{"compound": "individual Ti adatom on Cu(110) at +3% (tensile) in-plane biaxial strain", "method": "r2SCAN+rVV10", "remark": "this method missed its lab check on metal adatoms; one such structure, met by chance", "adsorption energy vs. the gas-phase atom in the incorporated or restructured geometry [eV]": -4.396}